First-principles data

formula, system, method, remark, reacting Si-C distance at the transition state [Å], reacting Zn-O distance at the transition state [Å], reacting Si-O distance at the transition state [Å], reacting Zn-C distance at the transition state [Å]
amorphous Al2O3 with 7.2 OH per nm², "reaction O-[C3H9Si]* + ZnEt2 → O-ZnEt* + [C3H9Si]Et (ZnEt2 = diethylzinc) at a full inhibitor layer of (dimethylamino)trimethylsilane (bound by SiMe3(NMe2) + H* → SiC3H9* + C2H7N; 2.7 per nm²), less one molecule per cell,, 1.11 nm² cell", r2SCAN+rVV10, one patch of a glass that a learned potential made; the slab has a lower form, 2.29, 1.94, 1.82, 2.14